First-principles data

Calculations on a C atom (bonded to 2 H, C and Al; C-C 1.53 Å, C-Al 1.97 Å; one of 2 alike) of intact adsorbed AlEt3 on SiO2(101) (α-cristobalite, OSiMe3: 2.4 nm⁻², OH: 2.4 nm⁻²) (coverage 0.61 per nm²) with PBEsol ΔSCF on r2SCAN+rVV10 geometries (remark: not checked against measurements; one of several forms of this termination) yield a core-level shift (CLS) of C 1s relative to carbon bonded to 2 H, one C and one Al in the free AlEt3 molecule of -1.86 eV.

Calculations on Sn5Sr3 (space group Cmcm) (r2SCAN structure, axes b < a < c) with DFT-r2SCAN yield a resistivity–mean free path product for transport along a, constant-λ approximation of 46.8 ×10⁻¹⁶ Ω m², a resistivity–mean free path product for transport along b, constant-λ approximation of 28.4 ×10⁻¹⁶ Ω m², a ρλ along the c axis at constant λ of 28.3 ×10⁻¹⁶ Ω m² and a ratio λ/⟨σ⟩ of mean free path to direction-averaged conductivity (constant λ) of 32.6 ×10⁻¹⁶ Ω m².

With r2SCAN+rVV10, we obtain for the ligand transfer F* + BCl3 → Cl* + BFCl2, which hands Cl to a top Mg atom (originally bonded to 5 F) on MgF2 (110) surface (1.58 nm² cell) (remark: this method missed its lab check on barriers; no saddle was found; the ligand ends on another atom) an activation energy Ea, referenced to the adsorbed state of 0.58 eV.

Calculations on a substitutional La impurity at the Hf site in ZrHfO4 (space group Pc) (an ordered alloy, in its lowest form at each charge) with DFT-HSE06 (remark: not checked against measurements) yield a change in charged-state formation energy at EF = VBM, q = -1, hydrostatic ΔV/V = -1.5% of 300 meV, a change in charged-state formation energy at EF = VBM, q = -1, hydrostatic ΔV/V = +1.5% of -286 meV, a formation enthalpy change of the defect in charge state -1 with -2% equibiaxial strain in the (001) plane, Fermi energy at the valence-band edge of 527 meV, a formation enthalpy change of the defect in charge state -1 with +2% equibiaxial strain in the (001) plane, Fermi energy at the valence-band edge of -486 meV, a ΔEf (q = -1, EF = E_VBM) at -1% strain under uniaxial stress along [100] of 55 meV and a ΔEf (q = -1, EF = E_VBM) at +1% strain under uniaxial stress along [100] of -54 meV.

With DFT-r2SCAN, we obtain for near-interfacial V_O in an amorphous SiO2/InGaZnO4 bilayer, both layers amorphous (3.3 Å into the amorphous InGaZnO4 from interface 1, at a site bonded to 1 Ga + 1 In + 2 Zn) (remark: one site in one model; shallow levels aren't counted; includes a wider rearrangement of the stack; a lower structure may be missing) a stable charge q between the valence and conduction band edges of a-InGaZnO4 of 2 e.

With r2SCAN+rVV10, we obtain for an unsupported (111) nanosheet comprising 8 cationic layers of orthorhombic Pca21-ZrO2 (polar axis c, with 1 × (OH⁻ added on the positive face and H⁺ added on the negative face) per 46 Å² cell) (remark: not checked against measurements) an effective co-ordination number of cation layer 7, counting inwards from the face with positive bound polarisation charge of 6.7 and an effective co-ordination number of cation layer 8, counting inwards from the face with positive bound polarisation charge of 5.8.

With DFT-r2SCAN, we obtain for an O atom (bonded to 1 Ga and 3 Zn; 2.48 Å from the defect) at an O vacancy (charge +2; the missing O was bonded to 2 In and 1 Ga; nearest metals In at 2.2 Å, Ga at 2.5 Å, Zn at 3.2 Å, Zn at 3.3 Å and In at 3.3 Å) in In-Ga-Zn oxide (amorphous, 5:1:6 metal atomic ratio) (remark: not checked against measurements; a learned potential made the glass; includes a lasting rearrangement of the glass; without the cell's charged background, about 0.2 eV higher per unit of positive charge; with the core hole its sign may differ) an initial-state O 1s core-level binding energy shift relative to the O average in the defect-free film of 0.12 eV and an initial-state O 1s core-level binding energy shift relative to the same atom in the defect-free structure of -0.16 eV.

Calculations on the elementary step CH3OH* + * → CH2OH* + H* on θ-CuAl2(001) with Al termination with harmonic transition-state theory on optB88-vdW//rev-vdW-DF2 (remark: the same calculation in rev-vdW-DF2 missed its lab check on barriers) yield a 200 °C forward rate constant, log10(k/s⁻¹) of -3.5, a 300 °C forward rate constant, log10(k/s⁻¹) of -0.8, a 400 °C forward rate constant, log10(k/s⁻¹) of 1.1, a log10(k_rev/s⁻¹) at 300 °C, per site at unit coverages of 0.5 and a common logarithm of the reaction probability per molecule striking the surface from the gas at 300 °C of -10.3.